Computed values

[DFT-r2SCAN] Y2TiIr4P3 [P-4m2]: permittivity at 633 nm (ε1) = 12, permittivity at 633 nm (ε2) = 10